{"formula": "monoclinic HfO2", "case": "scandium at the hafnium position neighboring fluorine at the oxygen position, charge -1, spin 1/2, on the O site with 3 Hf at a mean 2.08 Å, about C1 symmetry, nucleus: Hf with 6 O at 2.07 to 2.28 Å and 1 F at 2.19 Å, with the most spin", "xc": "r2SCAN on HSE06 geometries", "net unpaired spin inside the atomic Voronoi polyhedron [electrons]": 0.257}